Simulation summary

* a-SiO2 (4.1 OH/nm²), C atom (in C12H34N4Zr; bonded to 3 H and C; 5.1 Å above the adsorbate-free surface's top heavy atom) of reacted Zr(NEtMe)4 (turned into C12H34N4Zr (with H2 from the slab, on O)), θ = 0.69 nm⁻²: PBEsol ΔSCF on r2SCAN+rVV10 geometries (remark: its lab check passed, but had no case like this; one small patch, and a learned potential made the glass; the surface is metastable, as it has a lower form; other products may be lower) core-level C 1s binding energy (from the vacuum level of the adsorbate-free surface, calibrated to one measured line) 291.33 eV